compound, symmetry, theory, remark, electron effective mass [m0]
Ag2ZnGeTe4, "I-4, tetragonal", r²SCAN, -, 0.06
BiGaSO6, "P312, trigonal", optB86b-vdW, -, 0.72
ordered Al0.5Ga0.5AsO4, "I-4m2, tetragonal", r2SCAN+D3(BJ), -, 0.30
CaSr2Sb2, "P-3m1, trigonal", DFT-LDA, doubtful: the gap is so narrow that the bands may be inverted, 0.38